Simulation summary

compound, system, theory, remark, result
(2×1)-reconstructed Ge(100) surface with each dimer atom capped by a single H, "etch step (*Ge)2GeF2 + F2(g) → (*Ge)GeF3 + *GeF (F2 breaking the Ge-Ge back bond; once the site has reacted with 1 HF), periodic slab with a lateral area of 1.28 nm²", r2SCAN+rVV10, "its k-points omit Γ, so the gap may be too wide", "position of the slab's highest filled level prior to reaction, with the vacuum level set to zero -5.26 eV; vacuum-aligned LUMO level of the starting slab -3.79 eV; vacuum-referenced energy of the slab's highest occupied state after reaction and desorption of any volatile product -5.58 eV; lowest unoccupied energy level of the slab relative to vacuum after the reaction step and removal of any gaseous product -4.06 eV"
amorphous SiO2 with 4.1 OH per nm², "full inhibitor layer of hexafluoroacetylacetone (enol) (bound by Hhfac + OH* → C5HO2F6* + H2O), 1.45 nm² cell, 2.8 molecules per nm²", r2SCAN+rVV10, one patch of a glass that a learned potential made; the full layer is unfavourable at 200 °C and 100 Pa; the slab has a lower form; this layer may not form, "slab highest occupied molecular orbital (HOMO) energy, E − E_vac -7.28 eV; E_CBM − E_vac of the slab -4.30 eV"
amorphous TiO2 with 4.1 OH per nm², "full inhibitor layer of 3-hexyne (bound by hexyne + H* → C6H11*), 1.46 nm² cell, 2.7 molecules per nm²", r2SCAN+rVV10, one patch of a glass that a learned potential made; sensitive to the site, "slab highest occupied molecular orbital (HOMO) energy, E − E_vac -5.01 eV; E_CBM − E_vac of the slab -3.65 eV"
a-Si3N4 surface at coverages of 4.3 nm⁻² for NH2 and 4.3 nm⁻² for NH, "etch step (*N)3SiF + HF(g) + NH3(g) → (*N)2SiF2 + *NH + NH3(g) (HF breaking the Si-N back bond, with NH3 as the proton's relay), Si center, neighbors before reaction F (1.60 Å), N (1.73 Å), N (1.76 Å) and N (1.78 Å), scission of the 1.73 Å bond, 1.16 nm² cell", r2SCAN+rVV10, "one patch of a glass that a learned potential made; one site of one small amorphous model; the surface is metastable, as it has a lower form", "position of the slab's highest filled level prior to reaction, with the vacuum level set to zero -4.91 eV; vacuum-aligned LUMO level of the starting slab -1.03 eV"
Si(111) with a full top-site H termination (one H per top Si atom) after adsorbing 3.5 HCl per nm², lateral cell area of 1.15 nm², r2SCAN+rVV10, "a rebuilt layer, which a real surface needn't reach; this method missed its lab check on level shifts", Ev of the slab relative to E_vac -5.42 eV; E_LUMO − E_vac of the slab -4.01 eV
clean AlN(0001)-2×2 with Al adatoms, "neutral Ga atom on Al's site, 1.00 nm² cell", r2SCAN+rVV10, "its k-points omit Γ, so the gap may be too wide", "highest occupied level of the slab (with Ga in the top atomic layer (a threefold site), relative to vacuum) -4.50 eV; lowest unoccupied level of the slab (with Ga in the top atomic layer (a threefold site), relative to vacuum) -3.32 eV; highest occupied level of the slab (with Ga in the third atomic layer, relative to vacuum) -4.50 eV; lowest unoccupied level of the slab (with Ga in the third atomic layer, relative to vacuum) -3.02 eV"
MnCl2(10-14), 1.58 nm² cell, r2SCAN+rVV10, -, Ev of the slab relative to E_vac -6.20 eV; E_LUMO − E_vac of the slab -3.71 eV
initially bare m-HfO2(-111) after substitution of 1.5 O/nm² by 2 Cl per O removed, lateral cell area of 1.31 nm², r2SCAN+rVV10, -, Ev of the slab relative to E_vac -7.39 eV; E_LUMO − E_vac of the slab -2.98 eV
OH-terminated a-MoO3 (4.1 OH/nm²) as a model for molybdenum native oxide, "inhibitor layer of pyridine (bound by pyridine → C5H4N* + H*), in-plane cell area 1.46 nm², areal density of 0.7 molecules/nm²", r2SCAN+rVV10, its electronic state is in doubt; one patch of a glass that a learned potential made; sensitive to the site; some protons have moved; this layer may not form, "slab highest occupied molecular orbital (HOMO) energy, E − E_vac -5.42 eV; E_CBM − E_vac of the slab -4.85 eV"
initially bare wurtzite ZnO(10-10) slab with 3.0 adsorbed HCl per nm², lateral cell area of 1.34 nm², HSE06//r2SCAN+rVV10, -, Ev of the slab relative to E_vac -7.55 eV; E_LUMO − E_vac of the slab -4.94 eV
a-Ta2O5 slab with 4.7 surface OH per nm², "inhibitor layer of acetic acid (bound by AcOH + OH* → C2H3O2* + H2O), in-plane cell area 1.27 nm², areal density of 0.8 molecules/nm²", r2SCAN+rVV10, one patch of a glass that a learned potential made; the slab has a lower form, "slab highest occupied molecular orbital (HOMO) energy, E − E_vac -6.92 eV; E_CBM − E_vac of the slab -3.40 eV"
a-Al2O3 slab with 7.2 surface OH per nm², "inhibitor layer of butylsilane (bound by SiH3(nBu) + H* → SiC4H11* + H2), in-plane cell area 1.11 nm², areal density of 0.9 molecules/nm²", r2SCAN+rVV10, one patch of a glass that a learned potential made; sensitive to the site; the slab has a lower form, "slab highest occupied molecular orbital (HOMO) energy, E − E_vac -6.58 eV; E_CBM − E_vac of the slab -2.02 eV"
hydrogen-covered InP(001)-(2×2) surface, "reaction Si2H6(g) + H* → SiH3* + SiH4(g) (exchange with a surface group; the molecule's Si atom bonds to the surface group's H atom, and the rest of the molecule stays on the surface) at a surface P atom, one H on each dimer, 1.39 nm² cell", r2SCAN+rVV10, "its k-points omit Γ, so the gap may be too wide", ε_HOMO of the starting slab relative to the vacuum level -5.05 eV; E_LUMO − E_vac of the slab before reaction -3.59 eV; E_HOMO − E_vac of the slab after the reaction step with any gaseous product removed -4.95 eV
F-terminated Si0.5Ge0.5(100)-(2×1) with one F per dimer atom, "etch step H(g) → H (on the site's neighbour Si), with the surface's Ge-Si parted (the first reaction of H• near the Si-Si back bond of (*GeF)(*Si)2SiF), at a site with one Si that starts bonded to Si at 2.35, Ge at 2.40, Ge at 2.40 and Ge at 2.40 Å, 1.22 nm² cell", r2SCAN+rVV10, "its k-points omit Γ, so the gap may be too wide; one random arrangement of the alloy", "position of the slab's highest filled level prior to reaction, with the vacuum level set to zero -7.05 eV; vacuum-aligned LUMO level of the starting slab -5.64 eV"
"clean Si(001)-2×1, with its top layer of Sb", "reaction In (adatom) + Sb (top layer) → In (top layer) + Sb (adatom) (incorporation of an adatom), periodic cell with a 2.36 nm² cross section", r2SCAN+rVV10, "includes a rearrangement of the surface; its k-points omit Γ, so the gap may be too wide", "highest occupied level of the slab (with In as an adatom, relative to vacuum) -4.26 eV; lowest unoccupied level of the slab (with In as an adatom, relative to vacuum) -3.89 eV"
otherwise clean GaN(11-20), "reaction OH* → O* + H* (decomposition of an adsorbed fragment; the group's H moves to a surface N atom that is three or more bonds from its site, and its O atom bonds to a surface Ga atom that is two bonds from its site) at two bonded surface atoms (Ga-OH and N-H), 1.14 nm² cell", r2SCAN+rVV10, "its k-points omit Γ, so the gap may be too wide", ε_HOMO of the starting slab relative to the vacuum level -6.11 eV; E_LUMO − E_vac of the slab before reaction -3.40 eV